At the r2SCAN-L level, AuCu₂SiS₄ in I4̄2m shows a density of states within about 0.2 eV of the Fermi energy of 0.690 states/eV per atom.
At the DFT-PBEsol level, the Zr₄SnC₂Sb (112̄0) surface in P6̄m2 (6.7 Å film) shows a specific surface energy of 1.99 J m⁻².
According to r2SCAN+D3(BJ), a substitutional Sn impurity at the vanadium site (Sn_V) in NiV₂Se₆ in C2/m (1 in 6) has a density of states within about 0.4 eV of the Fermi energy of 0.383 states/eV per atom.
At the HSEsol level, MgSc₅CuNi₅ in Cm (remark: doubtful: it includes the strain energy of another functional's geometry) shows a mixing energy relative to MgSc₅Cu₆ and MgSc₅Ni₆ in the Immm structure of 1.976 meV/atom.